Simulation summary

When an M-phase (P21/c) ZrO₂ (1̄11) film with 6 layers of metal ions and vacuum on both sides (2×1 in-plane supercell, bare slab, 2 Al replacing Zr plus 1 O vacancy in a 89 Å² cell, dopants in the topmost cation layer) is calculated with PBEsol on r²SCAN+rVV10 geometries (remark: not checked against measurements), the solution energy relative to corundum and monoclinic ZrO₂ is 0.706 eV per Al and the change in E_vac(dopant side) − E_vac(far side) due to doping is -0.36 eV.